Formula & Symmetry & Functional & Smallest direct bandgap in single-shot GW (G₀W₀) with spin–orbit effects [eV] & Lowest direct bandgap relative to the fundamental bandgap (one-shot GW with spin-orbit interaction) [eV] \\
\hline
Li$_{2}$W$_{4}$O$_{8}$I$_{3}$Br$_{7}$ & P-1 & G0W0@r²SCAN (with r²SCAN's spin-orbit coupling added) & 1.47 & 0.22 \\